{"compound": "Sr2ZnTe2F2", "space_group": "P-4m2, #115", "system": "O_{F} (site 2 of 2), 1 in 8", "method": "r2SCAN", "lattice constant a [Å]": 4.213, "lattice constant c [Å]": 9.578, "mean distance from the doped site to its 4 nearest neighbours [Å]": 2.362, "change in volume per atom [%]": 1.181}
{"compound": "Pb2RuBiO6", "system": "film with its surfaces parallel to the (001) planes, about 8 Å thick (on the ordered crystal's own axes)", "method": "PBEsol", "remark": "not the ground state", "work function [eV]": 4.17}
{"compound": "BaScTe3", "space_group": "C2/m, #12", "method": "PBEsol", "transverse speed of sound in a polycrystal [km/s]": 1.553, "elastic Debye temperature [K]": 157.6}
{"compound": "Co2NiPd11Sb2", "space_group": "I4/mmm, #139", "method": "PBEsol+DMFT", "largest lasting moment of a d shell in the paramagnet [μB]": 1.899, "largest instantaneous moment of a d shell [μB]": 1.998}
{"compound": "Ti6MnIn2", "space_group": "P-62m", "system": "Zn substituting for In, 1 in 6", "method": "r2SCAN", "lattice constant a [Å]": 7.630, "lattice constant c [Å]": 3.113, "mean distance from the doped site to its 11 nearest neighbours [Å]": 2.897, "change in volume per atom [%]": -1.604}
{"compound": "Sr3Ag2", "space_group": "R-3, #148", "system": "Ba_{Sr} (14-fold site), 5.56% Ba", "method": "LDA", "density of states within about 0.4 eV of the Fermi level [states/eV per atom]": 0.765}
{"compound": "NiTe5", "space_group": "P2/m, #10", "method": "r2SCAN", "volume [Å³ per atom]": 28.9}
{"compound": "NiPO4", "space_group": "I41md, #109", "method": "TPSS", "largest spin moment on one atom [μB]": 0.879}
{"compound": "InAl4P2As3", "space_group": "Imm2", "system": "(100) surface, 4.0 Å film", "method": "PBEsol", "calculated smallest direct gap [eV]": 1.622}
{"compound": "Ru4IrNi2", "space_group": "P3m1", "system": "Mn substituting for Ni (site 4 of 4), 6.25% Mn", "method": "PBEsol", "lattice constant a [Å]": 2.668, "lattice constant c [Å]": 28.97, "mean distance from the doped site to its 12 nearest neighbours [Å]": 2.602, "change in volume per atom [%]": 0.105}
{"compound": "Si2As2O", "space_group": "Cmc21, #36", "method": "r2SCAN", "energy of formation [eV per atom]": -0.77}
{"compound": "RaSrBr4", "space_group": "R-3m, #166", "system": "Vac_{Sr}⁰, 24-atom cell, from the pure elements", "method": "rSCAN", "remark": "doubtful: it includes the strain energy of another functional's geometry", "defect formation energy [eV]": 9.43}
{"compound": "Se", "space_group": "C2/c, #15", "method": "rev-vdW-DF2", "bulk modulus [GPa]": 11, "experiment": "Se (P3121): bulk modulus 7.9 GPa (298 K, isothermal, crystalline)"}
{"compound": "In5Ge", "space_group": "Cmmm, #65", "system": "(010)-oriented surface, 8.2 Å film", "method": "BEEF-vdW", "remark": "doubtful: it includes the strain energy of another functional's geometry", "surface energy [J/m²]": 0.30}
{"compound": "K3F2Br", "space_group": "Immm, #71", "system": "(100)-oriented surface, 12.8 Å film", "method": "r2SCAN", "surface energy [J/m²]": 0.31}
{"compound": "Au4InGa2", "system": "film with its surfaces parallel to the (10-11) planes, about 11 Å thick (on the ordered crystal's own axes), with Si for the outermost Ga", "method": "r2SCAN", "density of states within about 0.2 eV of the Fermi level [states/eV per atom]": 0.339}